With r²SCAN+rVV10, we obtain for PaGa2Cl8 [C2/m] an electron mass parallel to the c-axis of 4.2 mₑ.
Calculations on InRu2Mg2 [Cmmm] with r²SCAN yield a ruthenium 4d occupation number per atom of 7.6, a Ru 4d-band center vs. E_F (occupied states) of -2.22 eV, an indium 5s occupation number per atom of 1.2, an In 5s-band center vs. E_F (occupied states) of -5.89 eV, an indium 5p occupation number per atom of 2.5 and an In 5p-band center vs. E_F (occupied states) of -2.90 eV.
With r²SCAN, we obtain for Cr2LaRbO8 [P4/nnc] a hole effective mass in the ab plane of 3.6 mₑ and a m_h* along c of 2.6 mₑ.
Calculations on Y2HfSi2 [P4/mbm] with r²SCAN yield a distance between nearest silicon atoms of 2.50 Å, a closest Hf–Si contact distance of 2.86 Å and a closest Y–Si contact distance of 2.94 Å.
Calculations on NbFeTe3 [P2_1/m] with r²SCAN with spin–orbit coupling yield an orbital magnetic moment of iron with spins along the b axis of 0.104 Bohr magnetons, an orbital magnetic moment of niobium with spins along the b axis of -0.002 Bohr magnetons, a Fe orbital magnetic moment (spin quantization axis along [1 0 0.48]) of 0.082 Bohr magnetons and a Nb orbital magnetic moment (spin quantization axis along [1 0 0.48]) of -0.004 Bohr magnetons.
Calculations on AcNdK2Te4 [P2/m] with r²SCAN+rVV10 (remark: 4f levels left out) yield a formation energy relative to the convex hull of 7 meV/atom, a calculated density of 5.13 g/cc and a formation energy with SOC of -1.692 eV atom⁻¹.
With r²SCAN, we obtain for Ce3Ni2B2N3 [I4/mmm] a Ni-site V_zz of -0.53 ×10²¹ V/m², a η_Q(Ni) of 0.00, a magnitude of the Ni quadrupole coupling constant of 2.07 MHz, a position of the highest-frequency peak in the nickel NQR spectrum of 1.03 MHz, a B-site V_zz of -1.21 ×10²¹ V/m² and a η_Q(B) of 0.00.
Calculations on TaGaCa2O6 [P2_1/c] with r²SCAN shifted to the HSE06 gap yield a RI (long-wavelength limit) of 1.99, an ε_∞ of 3.96, a refractive index at 589 nm of 2.03, an optical birefringence (λ → ∞) of 0.013, a double refraction for 589 nm light of 0.013 and a V_d of 40.
Calculations on C4H14GaN [Pnma] with HSE06 yield a theoretical bandgap energy of 6.64 eV.
With r²SCAN, we obtain for Pt3Li4Si [R32] an average partial charge on lithium by Bader partitioning of 0.86 e, an average partial charge on platinum by Bader partitioning of -1.59 e and an average partial charge on silicon by Bader partitioning of 1.32 e.
With r²SCAN, we obtain for LaScP [P4/nmm] a La-site V_zz of -0.26 ×10²¹ V/m², a η_Q(La) of 0.00, a magnitude of the La quadrupole coupling constant of 1.29 MHz, a position of the highest-frequency peak in the lanthanum NQR spectrum of 0.277 MHz, a Sc-site V_zz of -1.41 ×10²¹ V/m² and a η_Q(Sc) of 0.00.
Calculations on C13H17N5OS2Zn [P-1] with r²SCAN+rVV10 yield an average partial charge on zinc by Bader partitioning of 1.31 e, an average partial charge on carbon by Bader partitioning of 0.33 e, an average partial charge on oxygen by Bader partitioning of -1.16 e, an average partial charge on nitrogen by Bader partitioning of -1.34 e, an average partial charge on hydrogen by Bader partitioning of 0.11 e and an average partial charge on sulfur by Bader partitioning of 0.19 e.